1. Cd1 O6 Sr5 (Pmmm, No. 47), Pb_{Sr} (site 3 of 3), 1 of 10 replaced: DFT-PBE calculated largest gap near EF 1.561 eV, calculated gap between the highest occupied and lowest unoccupied levels 1.561 eV